1. reactant complex (RC) of the protolysis Ti(OH)₂Cl₂(g) + H₂O(g) → Ti(OH)₃Cl(g) + HCl(g), singlet state: r2SCAN-D4//ωB97X-D3(BJ) (remark: not checked against measurements) enthalpy change from the free reactants at 298 K -40.9 kJ/mol
2. θ-TaN(0001), with a full layer of NH in the places of the next N, surface N atom (bonded to 3 Ta, and to Mo of the adsorbate; 0.1 Å above the adsorbate-free surface's top heavy atom) beside the adsorbed product of the step N-H* + MoO2Cl2 → N-MoO2Cl* + HCl, coverage 1.12 per nm²: r2SCAN+rVV10 (remark: an idealized termination; the program warned about the relaxation's electronic state; the product may have lower forms) shortest N–Ta bond length 2.13 Å, largest bond length d(N–Ta) 2.15 Å, N–Mo bond length to the adsorbate 1.87 Å
3. short-circuited NiAl/KNbO₃/NiAl (001) heterostructure with Ni-terminated NiAl and with KNbO₃ in the tetragonal P4mm phase, 16 cation planes thick, NbO₂ bottom and KO top terminations, NiAl electrodes in the CsCl structure coherently strained to the film, atomically sharp monodomain model, upward polarization (toward the top interface), layer index counted from the interface P points away from: r2SCAN+rVV10 (remark: not checked against measurements) polar cation–anion offset (out of plane, cation plane no. 7) 0.15 Å, polar cation–anion offset (out of plane, cation plane no. 8) 0.10 Å, polar cation–anion offset (out of plane, cation plane no. 9) 0.15 Å, polar cation–anion offset (out of plane, cation plane no. 10) 0.10 Å, polar cation–anion offset (out of plane, cation plane no. 11) 0.15 Å, polar cation–anion offset (out of plane, cation plane no. 12) 0.10 Å
4. C (space group Fd-3m), Mn on C's site, charge 0, spin 1/2, about D2d symmetry, nucleus: C with 4 C at 1.51 to 1.55 Å, 2.55 Å from the atom with the most spin, mean of 4 alike: DD-PBE0 on HSE06 geometries isotropic HFCC for ¹³C 24.1 MHz, anisotropic ¹³C HFC A_aniso (A∥ = A_iso + 2A_aniso) 2.42 MHz, local spin population from Voronoi analysis 0.015 electrons